B2AsP (space group Pna21, No. 33), (120) surface plane | DFT-r2SCAN | ionization energy: 5.03 eV
Ru2SrSb2 (space group I4/mmm, No. 139), (001) surface plane | DFT-r2SCAN | work function: 2.05 eV
Nb3ScN6 (space group C2/m, No. 12) | DFT-r2SCAN | shear modulus: 60 GPa | Young's modulus: 162 GPa
ordered Mg0.5Hg0.25Zn0.25Se (space group I-42m, No. 121) | r²SCAN+rVV10 | net magnetic moment: 0.00 μB/atom
CsYS2 (space group R-3m), gap: HSE06, wavelength: 589, thickness: 500 | r²SCAN+rVV10 with independent particles and HSE06's gap, where absorption reaches 1 per μm (remark: by direct transitions alone, 0.62 eV above the indirect gap) | photon energy at which absorption reaches 1 per μm: 3.69 eV
ordered BSe0.5S0.5 (space group R3m, No. 160) | DFT-HSE06 | volume: 17.1 Å³/atom
AsSe2 (space group P21/c), interstitial H | r²SCAN+rVV10, against HSE06's band edges | defect's donor level, below the conduction-band bottom: 1.09 eV | defect's acceptor level, above the valence-band top: 0.66 eV | defect's deepest level, from the nearer band edge: 0.66 eV | formation energy of interstitial H⁺ at the valence-band top: 0.77 eV
Mg13Cu2O16 (space group C2/m, No. 12) | r²SCAN+U+rVV10 | volume: 9.6 Å³/atom
PdRb2GeO4 (space group P42/n, No. 86) | DFT-r2SCAN | volume: 21.1 Å³/atom
V2Be2O7 (space group P-1, No. 2) | DFT-HSE06 | calculated band gap: 2.87 eV
Zr9Be8PbSi8Bi (space group P3m1, No. 156) | DFT-PBEsol | bulk modulus: 121 GPa
ReW3 (space group Cmmm, No. 65) | DFT-r2SCAN | shear modulus: 159 GPa | Young's modulus: 411 GPa
GaSi4H3Se (space group P21/m, No. 11) | DFT-r2SCAN | net magnetic moment: 0.00 μB/atom
NbTa5Cs6BrF35 (space group P1, No. 1) | r²SCAN+rVV10 | energy above competing phases: 12 meV/atom
TiZr2Ge6 (space group Cmcm, No. 63) | DFT-r2SCAN | formation energy: -0.54 eV/atom
PtSr3BO2N (space group P4/nmm, No. 129), (111) surface plane | r²SCAN+rVV10 | surface energy: 0.87 J/m2
Na7Pr16CuGeRu7O48 (space group P-1, No. 2) | DFT-r2SCAN | volume: 12.9 Å³/atom
RbTh2As3O12 (space group C2/c, No. 15) | DFT-PBEsol | calculated least direct gap: 4.13 eV
Sc2CO (space group Fd-3m), (100) surface | DFT-r2SCAN (remark: on (100), N next to Sc, H to C and Sc) | barrier to splitting adsorbed NH3 in r2SCAN: 0.46 eV | transition-state energy for splitting NH3 in r2SCAN: -0.32 eV
Al15BeCo16 (space group Cmmm, No. 65) | DFT-r2SCAN | calculated band gap: 0.00 eV
AlTeAt (space group Pnma, No. 62) | DFT-r2SCAN | net magnetic moment: 0.00 μB/atom
SnSr2O3 (space group P21/c, No. 14) | DFT-r2SCAN | density: 5.30 g/cm³ | energy above competing phases: 79 meV/atom | cohesive energy: 5.00 eV/atom
Au2CuTi3 (space group Pmma, No. 51), (001) surface plane | DFT-r2SCAN | surface energy: 1.65 J/m2
Ba6Mg19In4 (space group C2/m) | DFT-r2SCAN | largest atomic moment: 0.04 μB | magnetisation: 0.01 T | size of the spin polarisation at Fermi level: 2 %
Cr2Ti2O7 (space group P21/c) | r²SCAN+U | bulk modulus: 211 GPa
Cs18Ti4O17 (space group P21/c), interstitial O | DFT-r2SCAN | volume that one added O atom takes up: 2.6 Å³ | change of the cell's net moment with one O atom added: 2 μB
IrPd12Pt12Cu7 (space group Pm-3m) | DFT-r2SCAN | density: 15.38 g/cm³ | energy above competing phases: 27 meV/atom | cohesive energy: 4.82 eV/atom | states at Fermi level: 1.06 per eV per atom
Be2CaAs2 (space group P-3m1, No. 164), pair: As Be | PET-MAD, in a cluster expansion on structures that the potential relaxed and DFT didn't | share of antisites at 1000 K by a learned potential's cluster expansion: 0.0 %
ordered W0.5Mo1.5C (space group Pc, No. 7) | DFT-r2SCAN | bulk modulus: 319 GPa
GaCd2AgSe2S2 (space group Cm, No. 8) | r²SCAN+rVV10 | shear modulus: 15 GPa | Young's modulus: 41 GPa
RuAl2 (space group P6222), (10-10) surface | DFT-r2SCAN | surface energy: 2.17 J/m2
NiCo3As8 (space group Cm, No. 8), point defect H_i | DFT-r2SCAN (remark: in a cell of 12 atoms) | binding energy of one added H atom: -0.69 eV | volume that one added H atom takes up: 5.5 Å³